With DFT (r2SCAN), we obtain for TiHfNbN3 (space group P3m1) a density of states within about 0.2 eV of the Fermi energy of 0.367 states/eV per atom.
With DFT (PBE), we obtain for ZnIn2SiO6 (space group R-3) a ΔE_f of -1.7 eV per atom.
With DFT (r2SCAN), we obtain for In4C2Ge (space group R3m) (at 3 GPa) (remark: doubtful) an electronic DOS g(E_F) of 0.268 states/eV per atom.
Calculations on Li2MnN2 (space group P-3m1) (-1.5% uniaxial strain along [1-100]) with DFT (PBEsol) yield a highest spin moment of any atom of 2.467 Bohr magnetons, an elastic strain energy of 1.827 meV atom⁻¹ and a uniaxial stress (tension positive) of -4.740 GPa.